Simulation summary

Formula	Space group	Case	Theory	Remark	Result
CaTaPd6	P4/mmm	-	r2SCAN meta-GGA	doubtful	density of states within about 0.4 eV of the Fermi energy 0.248 states/eV per atom
Ti8Mn2Co3Rh3	I4/mmm	-	MS0	-	density of states within about 0.4 eV of the Fermi energy 0.524 states/eV per atom; spin polarization near the Fermi level 34.79 %; largest atomic spin magnetic moment 1.506 μB
Hf2GeN	P6_3/mmc	O_N center, 1 out of 8	HSE06 hybrid DFT	-	density of states within about 0.4 eV of the Fermi energy 0.339 states/eV per atom
NbNi9Cu2	P4/mmm	Mo_Nb center, 1 out of 4	r2SCAN meta-GGA	-	density of states within about 0.4 eV of the Fermi energy 0.927 states/eV per atom; spin polarization near the Fermi level -50.03 %; cell spin magnetic moment 12.82 μB; largest atomic spin magnetic moment 0.694 μB
TaSn2S4Se2	P1	-	TM	-	density of states within about 0.4 eV of the Fermi energy 0.243 states/eV per atom
BaCrS3	P6_3/mmc	Yb_Ba center, x_Yb = 25%	HSE03	-	density of states within about 0.4 eV of the Fermi energy 0.432 states/eV per atom; spin polarization near the Fermi level 47.29 %; cell spin magnetic moment 8.191 μB; largest atomic spin magnetic moment 2.369 μB
NiAg2Cu5	Cm	-	OFR2	-	density of states within about 0.4 eV of the Fermi energy 0.489 states/eV per atom
IrNi2	I4/mmm	-	optB86b-vdW	-	density of states within about 0.4 eV of the Fermi energy 1.682 states/eV per atom
Sc6IrAg5	C2/m	Ir_Ag⁰ center (site 2 of 3), supercell size: 36 atoms	HISS	-	density of states within about 0.4 eV of the Fermi energy 0.507 states/eV per atom
Ta3W2N5	Amm2	neutral N vacancy (site 3 of 5), 50-atom cell	HSE06 hybrid DFT	-	density of states within about 0.4 eV of the Fermi energy 0.249 states/eV per atom
Mg15Mn	P-6m2	Au_Mg center (site 2 of 5), 1 out of 30	HSE06 hybrid DFT	-	density of states within about 0.4 eV of the Fermi energy 0.345 states/eV per atom; spin polarization near the Fermi level -4.99 %; largest atomic spin magnetic moment 4.640 μB
monoclinic tungsten diphosphide	-	P_i⁰ center, supercell size: 36 atoms	HISS	-	density of states within about 0.4 eV of the Fermi energy 0.205 states/eV per atom